DFT results

When an In atom (bonded to 5 O; 3.81 Å from the defect) at an O vacancy holding one H (charge +1; as H on metal; the missing O was bonded to 2 In, 1 Ga and 1 Zn; nearest metals Ga at 1.8 Å, In at 2.2 Å, In at 2.3 Å, Zn at 2.4 Å and In at 3.6 Å) in melt-quenched amorphous InGaZnO4 (quench rate 270 K/ps) is calculated with HSE06 on r²SCAN geometries (remark: such values missed their lab check, which had only other elements; a learned potential made the glass; the sign means little, as η is near 1), the ¹¹⁵In quadrupolar coupling constant C_Q is 256 MHz.